Formula, Space group, measured, Functional, Remark, Calculated band gap [eV]
cesium dysprosium zinc telluride CsDyZnTe3, "Cmcm, orthorhombic", "band gap = 2.12 eV (orthorhombic, approximate)", hybrid DFT (HSE06), 4f levels left out, 2.06
Ba3O2, I41md, -, DFT (r2SCAN), -, 0.00
tricalcium aluminate, "R3c, rhombohedral", -, DFT (r2SCAN), -, 4.61
wurtzite beryllia, "P6_3mc, hexagonal", band gap = 10.6 eV, an optimally tuned hybrid, -, 11.39
InBr2, Pnna, -, r2SCANh, -, 3.23
magnesium germanium phosphide, "I-42d, tetragonal", "MgGeP2 (sphalerite, F-43m): band gap = 2.0 eV", DD-r2SCANH with spin-orbit coupling, -, 2.25
mercury beryllium selenide Hg3BeSe4, "I-42m, tetragonal", -, DFT (r2SCAN), -, 0.29
Li2ThCl6, P-31m, -, hybrid DFT (HSE06), -, 6.23